According to r2SCAN + spin-orbit coupling, GaLi₂Pd (F4̄3m) (remark: not checked against measurements) has a ρλ at constant λ of 8.31 ×10⁻¹⁶ Ω m².